With MACE-MPA-0 (machine-learned potential), we obtain for tetragonal Sr3ZrTi2O9 (space group P4/mmm) (+1% biaxial strain in the (110) plane) a volume of 13.3 Å³ per atom.